Calculated properties

Formula  Space group  System  Method  Result
antifluorite CMg2(1 1 1) slab  -  9.4-Å-thick slab  WC  CBM depth below vacuum 2.35 eV
C4FeSc3(1 0 0) slab  Immm  5.0-Å-thick slab  DFT (PBEsol)  work function 3.76 eV